DFT results

Within r2SCAN+rVV10, the ligand transfer F* + AlCl(CH3)2 → CH3* + AlFCl(CH3), which hands CH3 to a top Zr atom (originally bonded to 6 F) on β-ZrF<sub>4</sub> (-111) surface (1.80 nm² cell) is found to have a C-Zr distance at the transition state (a bond that the reaction forms) of 2.30 Å, a Al-F distance at the transition state (a bond that the reaction forms) of 1.76 Å, a Al-C distance at the transition state (a bond that the reaction breaks) of 2.74 Å, a F-Zr distance at the transition state (a bond that the reaction breaks) of 2.18 Å and a lower bound on the transition state's imaginary frequency of 94 cm-1.